First-principles data

At the DFT-HSE06 level, aluminum-site hafnium neighboring an oxygen vacancy in sapphire (Al2O3) (charge 0, spin 1/2, about C1 symmetry, nucleus: O with 4 Al at 1.86 to 2.02 Å, 3.01 Å from the atom with the most spin) shows a ¹⁷O A-tensor eigenvalue of smallest magnitude of -26.7 MHz, a principal component of A(¹⁷O) with the second-largest magnitude of -27.0 MHz, a principal component of A(¹⁷O) with the largest absolute value of -38.2 MHz and a core correction A_1c to the ¹⁷O Fermi-contact hyperfine coupling of 2.32 MHz.
According to DFT-HSE06, Ca on Hf's site next to S on O's site in monoclinic HfO2 in P21/c (charge +1, spin 1/2, on the O site with 3 Hf at a mean 2.08 Å, about C1 symmetry, nucleus: O with 3 Hf at 2.07 to 2.27 Å and 1 Ca at 2.33 Å, 3.27 Å from the atom with the most spin) (remark: this charge is never the stable one) has a ¹⁷O A-tensor eigenvalue of smallest magnitude of -1.05 MHz, a principal component of A(¹⁷O) with the second-largest magnitude of -1.09 MHz, a principal component of A(¹⁷O) with the largest absolute value of -8.01 MHz and a core correction A_1c to the ¹⁷O Fermi-contact hyperfine coupling of 1.81 MHz.